Calculated properties

HSE06 ΔSCF on r2SCAN geometries predicts that an interstitial Li atom complexed with Lu substituting for Hf in monoclinic hafnium oxide (charge 0, atom: Lu with 7 O at 2.20 to 2.31 Å and 1 Li at 2.59 Å, part of the defect) (remark: such values missed their lab check, which had only other elements) has a Lu 4d core-level binding energy shift relative to substitutional Lu on the Hf site in charge state -1 of 0.32 eV.